Task: estimate the AM05 result for a film with its surfaces parallel to the (10-10) planes of GeIn2La3 (about 9 Å thick (on the ordered crystal's own axes), with Ga for the outermost In).
Answer: density of states within about 0.2 eV of the Fermi level 0.716 states/eV per atom

Q: What does DFT (PBEsol) give for an In-for-Cu substitution (In(Cu)) in Cu2La2O5 (Pbam) (1 in 8)?
A: The density of states within about 0.4 eV of the Fermi level is 0.213 states/eV per atom.

Q: What does HSE12s+SOC give for LaRhSi2 (0 0 1) (Cmcm) (6.3 Å film)?
A: The density of states within about 0.2 eV of the Fermi level is 0.368 states/eV per atom.

Task: estimate the Hartree-Fock result for Al8Cu7IrO16 (P2/m) (far pair) (remark: doubtful: it includes the strain energy of another functional's geometry).
Answer: interaction energy of the pair (negative for attraction) 0.056 eV

Q: What does DFT (r2SCAN) give for Al3CoMo2Ti6 (Cmmm)?
A: The density of states within about 0.4 eV of the Fermi level is 0.588 states/eV per atom, the spin polarisation near the Fermi level is 17.27 %, the largest spin moment on one atom is 1.462 μB and the energy of mixing from Ti3MoAl2 and Ti3MoCo2 in the Cmmm structure is 7.152 meV/atom.

Task: estimate the DFT (PBEsol) result for a Ta-for-W substitution (Ta(W)) in tungsten dinitride (WN2) (Fd-3m) (1 in 8) (remark: doubtful).
Answer: net spin moment of the cell 0.138 μB and largest spin moment on one atom 0.012 μB

Task: estimate the hybrid DFT (HSE06) result for AlPdTiZn (1 1 0) (F-43m) (10.9 Å film) (remark: doubtful: it includes the strain energy of another functional's geometry).
Answer: surface energy 1.35 J/m²

Task: estimate the DFT-LDA result for AlMnSi (0 0 1) (P4/nmm) (5.7 Å film) (remark: doubtful: it includes the strain energy of another functional's geometry).
Answer: surface energy 1.84 J/m²